Simulation summary

Compound; System; Functional; EA [eV]
wolframite InTaO4; (001)-oriented surface, 10.4-Å-thick slab; LDA; 4.38